Task: estimate the PET-OMat-S (machine-learned potential) result for InGa4As5 (R3m).
Answer: shear modulus (Hill average) 33.32 GPa, Young's modulus (Hill average) 83.36 GPa, elastic constant C11 104.3 GPa, elastic constant C12 33.26 GPa, elastic constant C13 27.68 GPa and elastic constant C33 116.4 GPa

Q: What does MACE-MPA-0 (machine-learned potential) give for trigonal BeBaPH (P3m1, No. 156)?
A: The shear modulus (Hill average) is 34.19 GPa, the Young's modulus (Hill average) is 83.28 GPa, the elastic constant C11 is 108.0 GPa, the elastic constant C12 is 37.28 GPa, the elastic constant C13 is 26.75 GPa and the elastic constant C33 is 63.65 GPa.

Task: estimate the PET-OMAD-S (machine-learned potential) result for Zr2TaRu6Al3 (Cmmm).
Answer: shear modulus (Hill average) 103.0 GPa, Young's modulus (Hill average) 264.5 GPa, Poisson's ratio (Hill average) 0.283, longitudinal speed of sound in a polycrystal 5.889 km/s, transverse speed of sound in a polycrystal 3.238 km/s and elastic Debye temperature 437.7 K

Task: estimate the PET-OMat-S (machine-learned potential) result for cubic intermetallic LiTaPtZn (F-43m, No. 216).
Answer: shear modulus (Hill average) 67.72 GPa, Young's modulus (Hill average) 177.9 GPa, elastic constant C11 199.7 GPa, elastic constant C12 138.8 GPa, elastic constant C44 114.7 GPa and Poisson's ratio (Hill average) 0.314

Q: What does PET-MAD-S 1.6 (machine-learned potential) give for Rb2Mg2AsSb (P4mm)?
A: The shear modulus (Hill average) is 16.95 GPa, the Young's modulus (Hill average) is 41.26 GPa, the elastic constant C11 is 59.00 GPa, the elastic constant C12 is 6.93 GPa, the elastic constant C13 is 13.31 GPa and the elastic constant C33 is 36.63 GPa.

Q: What does PET-OMAD-S (machine-learned potential) give for hexagonal VZr5C2N4 (P-6m2, No. 187)?
A: The shear modulus (Hill average) is 130.2 GPa, the Young's modulus (Hill average) is 329.4 GPa, the elastic constant C11 is 429.7 GPa, the elastic constant C12 is 142.4 GPa, the elastic constant C13 is 116.5 GPa and the elastic constant C33 is 490.9 GPa.

Task: estimate the DFT (PBEsol) result for tetragonal In2BP3 (I-4m2, No. 119).
Answer: shear modulus (Hill average) 40.28 GPa, Young's modulus (Hill average) 104.5 GPa, elastic constant C11 141.0 GPa, elastic constant C12 39.89 GPa and elastic constant C13 65.15 GPa

Task: estimate the DFT (PBEsol) result for chalcopyrite copper aluminum telluride.
Answer: shear modulus (Hill average) 25.37 GPa, Young's modulus (Hill average) 66.38 GPa, elastic constant C11 79.87 GPa, elastic constant C12 46.36 GPa, elastic constant C13 47.09 GPa and elastic constant C33 79.12 GPa

Q: What does SevenNet-0 (machine-learned potential) give for rhombohedral cesium rhodium fluoride (CsRhF6) (R-3, No. 148)?
A: The shear modulus (Hill average) is 5.35 GPa, the Young's modulus (Hill average) is 13.94 GPa, the elastic constant C11 is 21.00 GPa, the elastic constant C12 is 8.94 GPa, the elastic constant C13 is 5.99 GPa and the elastic constant C33 is 22.41 GPa.

Task: estimate the MACE-MPA-0 (machine-learned potential) result for Cs4Cd2Se3S (Cm).
Answer: shear modulus (Hill average) 5.94 GPa, Young's modulus (Hill average) 15.85 GPa, highest zone-centre vibration of the computed cell 224.7 cm⁻¹, energy of mixing from Cs2CdS2 and Cs2CdSe2 in the Ibam structure -1.252 meV/atom, Poisson's ratio (Hill average) 0.333 and longitudinal speed of sound in a polycrystal 2.335 km/s

Q: What does PET-OMat-S (machine-learned potential) give for tetragonal intermetallic Co2AgAl3 (P4/mmm, No. 123)?
A: The shear modulus (Hill average) is 64.02 GPa, the Young's modulus (Hill average) is 164.9 GPa, the elastic constant C11 is 224.7 GPa, the elastic constant C12 is 84.52 GPa, the elastic constant C13 is 102.2 GPa and the elastic constant C33 is 152.8 GPa.

Task: estimate the PET-OMAD-S (machine-learned potential) result for tetragonal rubidium potassium palladium hydride (RbKPdH2) (I4mm, No. 107).
Answer: shear modulus (Hill average) 7.48 GPa, Young's modulus (Hill average) 19.41 GPa, elastic constant C11 27.20 GPa, elastic constant C12 15.56 GPa, elastic constant C13 8.59 GPa and elastic constant C33 25.59 GPa

Q: What does MACE-MPA-0 (machine-learned potential) give for monoclinic ruthenium nickel silicide (RuNiSi2) (Cm, No. 8)?
A: The shear modulus (Hill average) is 78.35 GPa, the Young's modulus (Hill average) is 207.2 GPa, the Poisson's ratio (Hill average) is 0.323, the longitudinal speed of sound in a polycrystal is 6.388 km/s, the transverse speed of sound in a polycrystal is 3.269 km/s and the elastic Debye temperature is 473.3 K.

Task: estimate the PET-MAD-S 1.6 (machine-learned potential) result for orthorhombic intermetallic Ag3Al5 (Cmm2, No. 35).
Answer: shear modulus (Hill average) 27.37 GPa, Young's modulus (Hill average) 74.79 GPa, Poisson's ratio (Hill average) 0.366, longitudinal speed of sound in a polycrystal 4.719 km/s, transverse speed of sound in a polycrystal 2.167 km/s and elastic Debye temperature 286.6 K

Task: estimate the MACE-MPA-0 (machine-learned potential) result for tetragonal intermetallic MgZn4 (I4/m, No. 87).
Answer: shear modulus (Hill average) 12.48 GPa, Young's modulus (Hill average) 34.78 GPa, elastic constant C11 78.52 GPa, elastic constant C12 43.87 GPa, elastic constant C13 42.56 GPa and elastic constant C33 74.05 GPa

Task: estimate the hybrid DFT (HSE06) result for monoclinic zinc mercury oxide (Zn5HgO6) (C2/m, No. 12) (remark: doubtful: the cell is unstable against strain in DFT).
Answer: shear modulus (Hill average) 26.94 GPa, Young's modulus (Hill average) 76.80 GPa, Poisson's ratio (Hill average) 0.425, longitudinal speed of sound in a polycrystal 5.037 km/s, transverse speed of sound in a polycrystal 1.816 km/s and elastic Debye temperature 279.9 K

Q: What does PET-MAD-S 1.6 (machine-learned potential) give for rhombohedral intermetallic CaCuZn2 (R3m, No. 160)?
A: The shear modulus (Hill average) is 24.76 GPa, the Young's modulus (Hill average) is 64.10 GPa, the elastic constant C11 is 121.8 GPa, the elastic constant C12 is 51.16 GPa, the elastic constant C13 is 21.17 GPa and the elastic constant C33 is 68.46 GPa.

Q: What does PET-MAD-S 1.6+D3(BJ) (machine-learned potential) give for Cd4HgTe5 (R3m)?
A: The shear modulus (Hill average) is 10.60 GPa, the Young's modulus (Hill average) is 29.23 GPa, the elastic constant C11 is 58.78 GPa, the elastic constant C12 is 32.80 GPa, the elastic constant C13 is 28.96 GPa and the elastic constant C33 is 63.01 GPa.

Q: What does PET-MAD-S 1.6 (machine-learned potential) give for Ca2HfZrSb2P2 (P2/m)?
A: The shear modulus (Hill average) is 45.18 GPa, the Young's modulus (Hill average) is 110.9 GPa, the highest zone-centre vibration of the computed cell is 266.3 cm⁻¹, the energy of mixing from Ca2HfZrSb4 and Ca2HfZrP4 in the P2/m structure is 101.6 meV/atom, the Poisson's ratio (Hill average) is 0.227 and the longitudinal speed of sound in a polycrystal is 4.810 km/s.

Task: estimate the PET-OMat-S (machine-learned potential) result for Si4Ge2SnC (Cm).
Answer: shear modulus (Hill average) 32.27 GPa, Young's modulus (Hill average) 81.53 GPa, highest zone-centre vibration of the computed cell 731.0 cm⁻¹, energy of mixing from Si2GeSn and Si2GeC in the Cm structure 143.9 meV/atom, Poisson's ratio (Hill average) 0.263 and longitudinal speed of sound in a polycrystal 5.061 km/s

Q: What does PET-MAD-S 1.6 (machine-learned potential) give for orthorhombic Ga3InAs2Sb2 (Amm2, No. 38)?
A: The shear modulus (Hill average) is 30.62 GPa, the Young's modulus (Hill average) is 76.99 GPa, the Poisson's ratio (Hill average) is 0.257, the Vickers hardness (empirical estimate) is 4.624 GPa, the longitudinal speed of sound in a polycrystal is 4.140 km/s and the transverse speed of sound in a polycrystal is 2.367 km/s.

Task: estimate the MACE-MPA-0 (machine-learned potential) result for MnRuP4 (P2/m).
Answer: shear modulus (Hill average) 112.4 GPa, Young's modulus (Hill average) 273.4 GPa, Poisson's ratio (Hill average) 0.216, longitudinal speed of sound in a polycrystal 7.486 km/s, transverse speed of sound in a polycrystal 4.503 km/s and elastic Debye temperature 615.5 K

Task: estimate the SevenNet-l3i5 (machine-learned potential) result for SrZnO2 (P4/mmm).
Answer: shear modulus (Hill average) 49.75 GPa, Young's modulus (Hill average) 127.5 GPa, elastic constant C11 191.5 GPa, elastic constant C12 137.6 GPa, elastic constant C13 29.08 GPa and elastic constant C33 147.5 GPa

Q: What does PET-MAD-S 1.6 (machine-learned potential) give for monoclinic lutetium scandium gallium sulfide (LuScGa4S8) (C2/m, No. 12)?
A: The shear modulus (Hill average) is 27.33 GPa, the Young's modulus (Hill average) is 72.61 GPa, the Poisson's ratio (Hill average) is 0.328, the longitudinal speed of sound in a polycrystal is 4.969 km/s, the transverse speed of sound in a polycrystal is 2.512 km/s and the elastic Debye temperature is 305.4 K.

Task: estimate the PET-OMat-S (machine-learned potential) result for tetragonal intermetallic ZrIr2Ni (P4/mmm, No. 123).
Answer: shear modulus (Hill average) 121.2 GPa, Young's modulus (Hill average) 310.9 GPa, elastic constant C11 359.0 GPa, elastic constant C12 170.6 GPa, elastic constant C13 184.0 GPa and elastic constant C33 343.9 GPa

Q: What does PET-OMat-S (machine-learned potential) give for rhombohedral intermetallic W3Fe (R-3m, No. 166)?
A: The shear modulus (Hill average) is 78.95 GPa, the Young's modulus (Hill average) is 213.6 GPa, the Poisson's ratio (Hill average) is 0.352, the longitudinal speed of sound in a polycrystal is 4.510 km/s, the transverse speed of sound in a polycrystal is 2.153 km/s and the elastic Debye temperature is 293.6 K.

Task: estimate the DFT (PBEsol) result for cubic calcium iron hydride (Fm-3m, No. 225).
Answer: shear modulus (Hill average) 47.00 GPa, Young's modulus (Hill average) 113.3 GPa, elastic constant C11 139.1 GPa, elastic constant C12 26.34 GPa and elastic constant C44 41.61 GPa

Q: What does PET-MAD-S 1.6 (machine-learned potential) give for tetragonal intermetallic ScHf4Cu (P4/mmm, No. 123)?
A: The shear modulus (Hill average) is 37.04 GPa, the Young's modulus (Hill average) is 96.32 GPa, the elastic constant C11 is 138.6 GPa, the elastic constant C12 is 27.63 GPa, the elastic constant C13 is 70.75 GPa and the elastic constant C33 is 109.7 GPa.

Q: What does DFT (LDA) give for cubic intermetallic RuCuAl6 (Fm-3m, No. 225)?
A: The shear modulus (Hill average) is 28.48 GPa, the Young's modulus (Hill average) is 79.84 GPa, the elastic constant C11 is 218.3 GPa, the elastic constant C12 is 94.02 GPa, the elastic constant C44 is 15.86 GPa and the Poisson's ratio (Hill average) is 0.402.

Task: estimate the DFT (PBEsol) result for monoclinic Ga2B2AsP3 (Pm, No. 6).
Answer: shear modulus (Hill average) 79.53 GPa, Young's modulus (Hill average) 192.3 GPa, Poisson's ratio (Hill average) 0.209, Vickers hardness (empirical estimate) 12.01 GPa and longitudinal speed of sound in a polycrystal 7.110 km/s

Task: estimate the PET-OMAD-S+D3(BJ) (machine-learned potential) result for trigonal yttrium aluminum tungsten oxide (YAlWO6) (P312, No. 149).
Answer: shear modulus (Hill average) 77.66 GPa, Young's modulus (Hill average) 201.5 GPa, elastic constant C11 314.5 GPa, elastic constant C12 135.1 GPa, elastic constant C13 109.0 GPa and elastic constant C33 202.3 GPa

Task: estimate the DFT (PBEsol) result for monoclinic Ba2Sb2O7 (C2/m, No. 12).
Answer: shear modulus (Hill average) 14.11 GPa, Young's modulus (Hill average) 39.44 GPa, Poisson's ratio (Hill average) 0.398, longitudinal speed of sound in a polycrystal 4.159 km/s and transverse speed of sound in a polycrystal 1.714 km/s